Simulation summary

amorphous form of InGaZnO4, O atom (bonded to 1 In and 2 Zn; to 1 In, 1 Ga and 2 Zn without the defect; 3.49 Å from the defect) at interstitial H (charge +1; as a hydroxyl; nearest metals Ga at 2.4 Å, Zn at 2.6 Å, Ga at 2.6 Å, Ga at 3.1 Å and Zn at 3.1 Å) / DFT-r2SCAN (remark: such values missed their lab check; a learned potential made the glass; the sign means little, as η is near 1) / ¹⁷O quadrupolar coupling constant C_Q 2.60 MHz / electric field gradient asymmetry parameter 0.99